Computed values

formula	space group	system	method	remark	result
Mg$_{2}$CdZn$_{2}$Se$_{5}$	Imm2	Sb$_\text{Se}$ defect (next to 3 Mg and 1 Zn), x_Sb = 10%	DFT (PBEsol)	doubtful	net spin moment of the cell 0.333 μB; largest spin moment on one atom 0.076 μB
GaAl$_{5}$As$_{2}$Sb$_{4}$	P3m1	Zn$_\text{Ga}$ defect, 1 out of 4	MGGAC	doubtful: the moment doesn't fit the electron count, so bands are partly filled on this k-mesh	net spin moment of the cell 0.710 μB; largest spin moment on one atom 0.056 μB
pyrochlore lanthanum stannate	-	Fe$_\text{Sn}$ defect, 1 out of 8	r2SCAN meta-GGA	-	net spin moment of the cell 4 μB; largest spin moment on one atom 3.395 μB
chalcopyrite magnesium germanium phosphide	-	Bi$_\text{Mg}$ defect, 1 out of 10	WC	doubtful: the moment doesn't fit the electron count, so bands are partly filled on this k-mesh	net spin moment of the cell 0.814 μB; largest spin moment on one atom 0.242 μB
Sc$_{2}$GaAl$_{2}$N$_{5}$	R3m	Cd$_\text{Al}$ defect (site 2 of 2), 1 out of 8	DFT-LDA	doubtful	net spin moment of the cell 0.446 μB; largest spin moment on one atom 0.058 μB
KSrRhH$_{6}$	F$\bar{4}$3m	neutral V$_\text{H}$ defect, cell size N$_{atoms}$ = 36	DFT-LDA	-	net spin moment of the cell 1 μB; largest spin moment on one atom 0.323 μB
Mo2N3	Cm	neutral C interstitial, 30-atom cell	HSE06 hybrid DFT	doubtful	net spin moment of the cell 0.250 μB; largest spin moment on one atom 0.224 μB
MgCd2ZnSe4	P-42m	neutral Zn vacancy, 32-atom cell	DFT-LDA	doubtful	net spin moment of the cell 0.003 μB
β-magnesium molybdate	-	Ge$_\text{O}$ defect (site 2 of 5), 1 out of 32	HLE16	-	net spin moment of the cell 2 μB; largest spin moment on one atom 0.969 μB
AlB$_{2}$N$_{3}$	-	O$_\text{N}$ defect in a sheet, x_O = 8.33%	r2SCAN+D3(BJ)-ATM	-	net spin moment of the cell 1 μB; largest spin moment on one atom 0.028 μB
Cs$_{2}$Pd$_{2}$CoS$_{4}$	Fmmm	neutral O$_\text{i}$ defect, cell size N$_{atoms}$ = 36	DFT (PBEsol)	-	net spin moment of the cell 4 μB; largest spin moment on one atom 0.974 μB
T-yttrium niobate	-	Te$_\text{Nb}$ defect, x_Te = 10%	r2SCAN+rVV10	-	net spin moment of the cell 1 μB; largest spin moment on one atom 0.167 μB